DFT results

otherwise hydrogen-covered (000-1) face of 4H-SiC with bilayer steps, reaction BH2* → BH* + H* (decomposition of an adsorbed fragment; the group's H moves to a surface Si atom that is two bonds from its site) at two neighbouring atoms of a step's edge (Si-BH2 and bare Si), slab model with a 2.62 nm² lateral cell | transition-state theory on rev-vdW-DF2//r²SCAN+rVV10 (remark: r2SCAN+rVV10 missed its lab check on barriers; a higher saddle may lie on the way) | log k (base 10, s⁻¹), 1100 °C 10.0 | log k (base 10, s⁻¹), 1350 °C 10.4 | log k (base 10, s⁻¹), 1600 °C 10.7
anatase (titania), substitutional copper on the titanium site, overall spin moment 2 μB when the defect charge is -1, 1 μB when it is -2 | HISS (remark: a lower electronic state was found; the host also self-traps holes; such barriers missed their lab check, and real ones can be far lower) | hole capture barrier Eb (classical, CCD, initial charge state q = -2) 0.13 eV | Eb (Marcus), hole capture, q = -2 0.09 eV
hydroxyl-covered β-Ga2O3(010) slab with 5.8 terminal and 5.8 bridging OH per nm² of surface, O atom (in C2F3O2; bonded to C, and to Ga of the surface; one of 2 alike) of the adsorbed product of the step OH* + CF3COOH → O2CCF3* + H2O, surface coverage 0.73 nm⁻² | HSE06 ΔSCF on r²SCAN+rVV10 geometries (remark: not checked against measurements; the product may have lower forms) | O 1s binding energy shift relative to O bonded to C in gas-phase CF3COOH -1.96 eV
monoclinic HfO2 (space group P21/c), Si on Hf's site next to a vacancy of O, on the O site with 3 Hf neighbours at a mean 2.08 Å, net spin 1 μB at charge +1 and 0 μB at charge 0, in a metastable form at charge +1 | DD-r²SCAN (remark: one charge is never the lowest (negative U); the host also self-traps holes; such values missed their lab check) | Eem for hole capture at q = 0 (vertical, if radiative) 2.40 eV | vertical excitation energy from the VBM to the defect level, initial charge state +1 5.45 eV
α-aluminium oxide, substitutional carbon on the aluminum site, overall spin moment 1 μB when the defect charge is 0, 0 μB when it is -1 | HISS (remark: it has rearranged away from the named sites; such barriers missed their lab check, and real ones can be far lower) | classical barrier for electron capture at charge state 0 (configuration-coordinate diagram) 0.12 eV | nonradiative electron capture barrier in the Marcus approximation, charge state 0 before capture 0.05 eV | hole capture barrier Eb (classical, CCD, initial charge state q = -1) 1.24 eV | Eb (Marcus), hole capture, q = -1 0.73 eV
amorphous SiO2 with a surface concentration of 1.4 free –OH sites/nm², etch step (*O)2Si(OH)2 + H2O(g) + H2O(g) → (*O)Si(OH)3 + *OH + H2O(g) (H2O breaking the Si-O back bond, with a second H2O as the proton's relay; once the site has reacted with 1 H2O), four-coordinate Si site, Si-O = 1.61/1.63/1.63/1.64 Å in the initial state, 1.61 Å bond dissociates, 1.45 nm² periodic cell | RPBE//r²SCAN+rVV10 (remark: r2SCAN+rVV10 missed its lab check on barriers; a higher saddle may lie on the way; one patch of a glass that a learned potential made; one site of one small amorphous model; the barrier may be largely the molecule's release from another site; the saddle may be that of another motion; the surface is metastable, as it has a lower form) | activation barrier relative to the adsorbed reactants 2.63 eV | relative TS energy (separated reactants = 0) 1.32 eV | transition-state energy relative to the adsorbed products 1.20 eV
transition state of the gas-phase oxygen transfer IrCp + N2O → IrOCp + N2, triplet channel | ωB97X-D3(BJ) | absolute frequency of the imaginary mode 513 cm^-1 | Ir–N bond length for the shorter additional bond between the two reactants 2.16 angstrom | Ir-N Mayer bond index for the shorter of the additional bonds between the reactant fragments 0.49 | iridium–nitrogen interatomic distance (longer additional reactant–reactant bond) 2.49 angstrom | Mayer BO (Ir-N, longer additional reactant–reactant bond) 0.13 | Σq_Hirshfeld (atoms of reactant 1) 0.27 e
IrF6 adsorbed on the Al/Ir-terminated (110) surface of IrAl precovered with Al at 3.9 nm⁻², slab area 1.02 × 10⁻¹⁴ cm² per cell | r²SCAN+rVV10//rev-vdW-DF2 (remark: the same calculation in rev-vdW-DF2 missed its lab check on clean surfaces; an adsorbed state may be short-lived; it may split as it lands) | adsorption energy, with more negative values meaning stronger binding -8.40 eV
bond scission CH3CH(CH3)OH* → CH3CH(CH2)OH* + H* on Mo(110) bearing 1.1 coadsorbed toluene per nm², slab area 1.75 × 10⁻¹⁴ cm² per cell | r²SCAN+rVV10//rev-vdW-DF2 (remark: the same calculation in rev-vdW-DF2 missed its lab check on clean surfaces' barriers; the clean surface's cell may differ in width) | transition-state energy relative to that on the clean surface, both referenced to the gas phase 0.26 eV
Au/2H-WS2 (adatom on a free-standing monolayer, εxx = εyy = +2%) | dielectric-dependent range-separated hybrid r²SCAN (remark: a charge is only barely stable) | favoured charge state q for EF in the middle of the gap 0.00 e | maximum stable charge state 1 e | lowest stable charge state -1 e
periclase (magnesia), substitutional sodium on the magnesium site paired with the hydrogen interstitial, charge -1, spin 1/2, about C3v symmetry, nucleus: Na with 1 H at 1.84 Å and 6 O at 2.18 to 2.30 Å, part of the defect, 1.84 Å from the atom with the most spin | PBEsol on HSE06 geometries (remark: this charge is never the stable one; the isotropic part lacks core polarization) | isotropic hyperfine constant A_iso of ²³Na 6.30 MHz | b(²³Na) [A∥ = a + 2b] 4.18 MHz
near-interface V_Si at SiO2/4H-SiC(1-100), depth 1.0 Å on the 4H-SiC side of interface 1, 3C+1O coordination | HSE06 hybrid DFT (remark: one site in one model; includes a wider rearrangement of the stack; its rebonding leaves an atom further out short of a bond; not converged with the cell's size; this method missed its lab check) | effective correlation energy U_eff at charge state -3 -0.29 eV
the gas-phase ligand exchange Pt(CH3)2(cod) + AlI3 → Pt(CH3)(cod)I + Al(CH3)I2, cod: 1,5-cyclooctadiene | ωB97X-D3(BJ) | molar reaction entropy ΔrS at T = 298 K and p = 1 bar 27.3 J/(mol K) | vibrational zero-point term in ΔrH -1.3 kJ/mol
ZrF4 (bulk) (space group C2/c), etch reaction ZrF4(s) + NMe3(g) → ZrF4(NMe3)(g) | RPBE//r²SCAN+rVV10 (remark: only r2SCAN+rVV10 has a lab check's verdict) | overall energy of reaction per atom etched -0.20 eV
TaB2 (space group P6/mmm), Ru migration by the vacancy mechanism, on Ta's site, paired with a vacancy of Ta | RPBE on r²SCAN geometries (remark: the same calculation in r2SCAN missed its lab check) | activation energy of diffusion at a fixed vacancy concentration 4.61 eV
Ir(CH2CHCH2)(CO)3 adsorbed on CO-precovered Ir(211) with 7.7 CO per nm², slab area 1.82 × 10⁻¹⁴ cm² per cell | rev-vdW-DF2 (remark: this method missed its lab check on clean surfaces; an adsorbed state may be short-lived; it may split as it lands) | adsorption energy, with more negative values meaning stronger binding -2.64 eV | ΔE_ads relative to the clean surface (positive = weaker adsorption) 1.33 eV